Tl2Pb2Ge2O7 (space group P-3m1, #164) by r2SCAN → magnetization M 0.00 μB per atom